Computed values

HSE06 gives hexagonal TiCu₂Al (P6₃/mmc, no. 194) (ε_biax = +0.75% in the (0001) plane) a DOS within ~0.2 eV of EF of 0.248 states/eV per atom.

WC gives trigonal Eu₂ZnH₆ (P3̄m1, no. 164) a DOS within ~0.2 eV of EF of 0.092 states/eV per atom, a spin polarization around the Fermi energy of 82.37 % and a maximum spin magnetic moment on a single atom of 6.759 μ_B.

PBEsol predicts that tetragonal Cr₃Al₄ (I4/mmm, no. 139) (under biaxial strain of -2.4% in the (001) plane, other dimensions fixed) has a DOS within ~0.2 eV of EF of 0.490 states/eV per atom, a spin polarization around the Fermi energy of -10.24 %, a maximum spin magnetic moment on a single atom of 1.767 μ_B, an E_MAE (easy axis > 0) of 0.020 meV/atom, a K_MCA (> 0 for an easy axis) of 0.256 MJ/m³ and an orbital part of the moment on the most strongly magnetic element of 0.001 μ_B.

SOGGA predicts that rhombohedral Sc₄AgMg₂In (R3̄m, no. 166) has a DOS within ~0.2 eV of EF of 0.952 states/eV per atom.